First-principles data

RPBE//rev-vdW-DF2 gives the reaction MoOCl4(g) + 2 CH3OH(g) → Mo(s) + 2 HCHO(g) + 1/2 O2(g) + 4 HCl(g) (remark: this method missed its lab check, putting depositions too far uphill) a ZPE-uncorrected reaction energy (electronic energies only) of 5.20 eV, a Gibbs reaction energy at 200 °C, all gases at 1 bar each of 2.41 eV, a Gibbs reaction energy at 300 °C, all gases at 1 bar each of 1.94 eV and a Gibbs reaction energy at 400 °C, all gases at 1 bar each of 1.47 eV.
r²SCAN+rVV10//rev-vdW-DF2 gives the reaction Ru(chd)(CO)3(g) + 3/2 O2(g) → Ru(s) + C6H6(g) + 3 CO2(g) + H2(g) (chd: 1,3-cyclohexadiene) (remark: this method missed its lab check, putting depositions too far uphill) a ZPE-uncorrected reaction energy (electronic energies only) of -6.80 eV, a Gibbs reaction energy at 200 °C, all gases at 1 bar each of -8.30 eV, a Gibbs reaction energy at 300 °C, all gases at 1 bar each of -8.58 eV and a Gibbs reaction energy at 400 °C, all gases at 1 bar each of -8.85 eV.